Q: What does r2SCAN meta-GGA give for La8Ag2Zn [C2/m]?
A: The unscreened intraband plasma energy is 2.56 eV, the minimum unscreened ħω_p over polarizations is 2.47 eV, the energy of the lowest plasmon mode is 10.90 eV, the localized surface plasmon resonance quality factor −ε_1/ε_2 at 633 nm is 0.60, the α_s (opaque sample) is 32 % and the visible light transmittance of a 10 nm film is 23 %.

Q: What does r2SCAN meta-GGA give for Ca₂RuAl₃ [P6₃/mmc]?
A: The unscreened intraband plasma energy is 3.09 eV, the minimum unscreened ħω_p over polarizations is 2.89 eV, the energy of the lowest plasmon mode is 14.60 eV, the α_s (opaque sample) is 44 %, the visible light transmittance of a 10 nm film is 21 % and the width of the hyperbolic frequency range is 0.00 eV.

Task: estimate the r2SCAN+rVV10 result for Sr₂IrC [Immm].
Answer: unscreened intraband plasma energy 4.27 eV, minimum unscreened ħω_p over polarizations 2.09 eV, energy of the lowest plasmon mode 4.29 eV, width of the transparent region above the plasmon frequency 0.00 eV, localized surface plasmon resonance quality factor −ε_1/ε_2 at 633 nm 0.44 and α_s (opaque sample) 51 %

Task: estimate the r2SCAN meta-GGA result for Sc4Co3Ga [P4/mmm].
Answer: unscreened intraband plasma energy 4.08 eV, minimum unscreened ħω_p over polarizations 3.94 eV, energy of the lowest plasmon mode 13.88 eV, α_s (opaque sample) 50 %, visible light transmittance of a 10 nm film 30 % and width of the hyperbolic frequency range 0.00 eV

Q: What does r2SCAN meta-GGA give for BaSrZrNbO₆ [F4̄3m]?
A: The unscreened intraband plasma energy is 3.48 eV, the energy of the lowest plasmon mode is 1.64 eV, the width of the transparent region above the plasmon frequency is 3.01 eV, the α_s (opaque sample) is 59 %, the visible light transmittance of a 10 nm film is 94 % and the average interband contribution to Im(ε) in the 800–2500 nm range is 0.09.

Task: estimate the r2SCAN meta-GGA result for TaIrAl [I4mm].
Answer: unscreened intraband plasma energy 4.69 eV, minimum unscreened ħω_p over polarizations 4.27 eV, energy of the lowest plasmon mode 22.05 eV, α_s (opaque sample) 49 %, visible light transmittance of a 10 nm film 22 % and width of the hyperbolic frequency range 0.05 eV

Q: What does r2SCAN meta-GGA give for Sc₃Mg₂ [P4/mmm]?
A: The unscreened intraband plasma energy is 2.45 eV, the minimum unscreened ħω_p over polarizations is 1.02 eV, the energy of the lowest plasmon mode is 12.12 eV, the localized surface plasmon resonance quality factor −ε_1/ε_2 at 633 nm is 0.03, the α_s (opaque sample) is 43 % and the visible light transmittance of a 10 nm film is 27 %.

Task: estimate the r2SCAN meta-GGA result for CeCo₂As₂ [I4/mmm].
Answer: unscreened intraband plasma energy 2.96 eV, energy of the lowest plasmon mode 17.23 eV, α_s (opaque sample) 47 %, visible light transmittance of a 10 nm film 28 %, width of the hyperbolic frequency range 0.00 eV and average interband contribution to Im(ε) in the 800–2500 nm range 34

Q: What does r2SCAN meta-GGA give for RhGaSn [F-43m]?
A: The unscreened intraband plasma energy is 7.51 eV, the energy of the lowest plasmon mode is 14.39 eV, the localized surface plasmon resonance quality factor −ε_1/ε_2 at 633 nm is 0.36, the α_s (opaque sample) is 32 %, the visible light transmittance of a 10 nm film is 40 % and the average interband contribution to Im(ε) in the 800–2500 nm range is 13.

Task: estimate the r2SCAN+rVV10 result for Ba₄Sb₂N [I4/mmm].
Answer: unscreened intraband plasma energy 2.33 eV, minimum unscreened ħω_p over polarizations 0.70 eV, energy of the lowest plasmon mode 1.12 eV, width of the transparent region above the plasmon frequency 0.50 eV, α_s (opaque sample) 70 % and visible light transmittance of a 10 nm film 50 %

Q: What does r2SCAN+rVV10 give for Sr₇Sb₃N₂ [I4/mmm]?
A: The unscreened intraband plasma energy is 1.76 eV, the minimum unscreened ħω_p over polarizations is 0.82 eV, the energy of the lowest plasmon mode is 10.20 eV, the α_s (opaque sample) is 75 %, the visible light transmittance of a 10 nm film is 74 % and the width of the hyperbolic frequency range is 0.00 eV.

Task: estimate the r2SCAN meta-GGA result for Sr2Pt6AlP [R-3m].
Answer: unscreened intraband plasma energy 2.83 eV, minimum unscreened ħω_p over polarizations 1.55 eV, α_s (opaque sample) 46 %, visible light transmittance of a 10 nm film 26 %, width of the hyperbolic frequency range 0.00 eV and average interband contribution to Im(ε) in the 800–2500 nm range 28

Task: estimate the r2SCAN meta-GGA result for Sr₃Au₂In₇ [R3̄m].
Answer: unscreened intraband plasma energy 4.97 eV, minimum unscreened ħω_p over polarizations 4.22 eV, energy of the lowest plasmon mode 10.89 eV, localized surface plasmon resonance quality factor −ε_1/ε_2 at 633 nm 0.85, α_s (opaque sample) 30 % and visible light transmittance of a 10 nm film 28 %

Task: estimate the r2SCAN meta-GGA result for Ni₃Ga [Pm3̄m].
Answer: unscreened intraband plasma energy 4.26 eV, energy of the lowest plasmon mode 17.91 eV, localized surface plasmon resonance quality factor −ε_1/ε_2 at 633 nm 0.50, α_s (opaque sample) 33 %, visible light transmittance of a 10 nm film 19 % and average interband contribution to Im(ε) in the 800–2500 nm range 55

Task: estimate the r2SCAN meta-GGA result for Y₄Ir₃Au [P4/mmm].
Answer: unscreened intraband plasma energy 5.29 eV, minimum unscreened ħω_p over polarizations 5.20 eV, energy of the lowest plasmon mode 12.28 eV, localized surface plasmon resonance quality factor −ε_1/ε_2 at 633 nm 0.53, α_s (opaque sample) 39 % and visible light transmittance of a 10 nm film 43 %

Q: What does r2SCAN meta-GGA give for Heusler ScCo₂Ga?
A: The unscreened intraband plasma energy is 3.53 eV, the energy of the lowest plasmon mode is 15.57 eV, the α_s (opaque sample) is 47 %, the visible light transmittance of a 10 nm film is 22 % and the average interband contribution to Im(ε) in the 800–2500 nm range is 24.